Computed values

- Zr2MoCu (space group Fm-3m), neutral H interstitial, simulation box of 32 atoms: DFT (PBEsol) N(E) within ~0.4 eV of EF 0.708 states/eV per atom
- La4Cu3S4O4 (space group Fmm2), neutral Cu-site vacancy (site 1 of 2), simulation box of 30 atoms: DFT (PBEsol) (remark: doubtful: it relaxed to a cell whose proportions differ from the given one's by over 8%) N(E) within ~0.4 eV of EF 0.427 states/eV per atom
- RuRhAl12 (space group Amm2): HSE06 hybrid DFT N(E) within ~0.4 eV of EF 0.250 states/eV per atom
- PdNiGe (space group P4/nmm), substitutional As on the Pd site, 1 out of 8: HSE06 hybrid DFT N(E) within ~0.4 eV of EF 0.229 states/eV per atom
- SrMg2Pt (space group R3m): DFT (PBEsol) N(E) within ~0.4 eV of EF 0.562 states/eV per atom
- PtBi2Se (space group R-3m), substitutional Cl on the Se site, 1 out of 7: DFT-LDA N(E) within ~0.4 eV of EF 0.494 states/eV per atom
- Ag2ZnAsS4 (space group I-4), substitutional Se on the As site, 1 out of 4: r2SCAN meta-GGA (remark: doubtful: the cells may differ in a second way, such as a distortion that only some of them made, so their differences needn't come from the stated change) N(E) within ~0.4 eV of EF 0.179 states/eV per atom
- ordered Hf0.5Ti0.5Se1.5Te0.5 (space group P3m1): DFT-LDA (remark: doubtful) N(E) within ~0.4 eV of EF 0.420 states/eV per atom
- La2Ir4GaAs3 (space group P-4m2), neutral antisite Ir on the La sublattice, simulation box of 30 atoms: HSE03 N(E) within ~0.4 eV of EF 0.405 states/eV per atom
- YScZn6 (space group P4/mmm): optPBE-vdW N(E) within ~0.4 eV of EF 0.308 states/eV per atom
- B1 titanium(IV) carbide: optB86b-vdW N(E) within ~0.4 eV of EF 0.163 states/eV per atom
- 1T-vanadium(IV) sulfide, substitutional Te on the vanadium site, 1 out of 9: r2SCAN+D3(BJ) N(E) within ~0.4 eV of EF 0.345 states/eV per atom, spin polarisation in the vicinity of the Fermi level 58.75 %, total magnetization of the cell 8.164 Bohr magnetons, largest local spin magnetic moment μ_spin 1.588 Bohr magnetons